Computed values

| Crystal | Case | Method | Remark | Energy of the most strongly bound state found (relative to the separated reactants) [eV] | Reaction energy (from the most strongly bound state found to the separated products) [eV] |
|---|---|---|---|---|---|
| HfF4(100) | ligand transfer F* + Sn(CH3)4 → CH3* + SnF(CH3)3, which hands CH3 to a top Hf atom (originally bonded to 6 F), 1.52 nm² cell | RPBE//r²SCAN+rVV10 | not checked against measurements | 0.64 | 0.59 |
| fluorinated β-Ga2O3(010), with 11.6 F per nm² | ligand transfer F* + AlCl3 → Cl* + AlFCl2, which hands Cl to a top Ga atom (originally bonded to 3 F and 2 O), 1.37 nm² cell | rev-vdW-DF2//r²SCAN+rVV10 | not checked against measurements; the surface is metastable, as it has a lower form | -2.75 | 2.13 |
| α-AlF$_3$(01$\bar{1}$2) at its sixfold-coordinated site | ligand transfer F* + HCl → Cl* + HF, which hands Cl to a top Al atom (originally bonded to 6 F), periodic surface cell, 1.92 nm² in area | HSE06-D3(BJ)//r²SCAN+rVV10 | not checked against measurements | -1.19 | 1.44 |
| amorphous HfOF2 | ligand transfer F* + Sn(acac)2 → acac* + SnF(acac), which hands acac to a top Hf atom (originally bonded to 6 F), 1.39 nm² cell | r²SCAN+rVV10 | not checked against measurements; one site of one small amorphous model | -3.01 | 2.16 |